Calculations on GeP2S6 (space group R3) with r²SCAN+rVV10 yield a magnetization M of 0.00 Bohr magnetons per atom.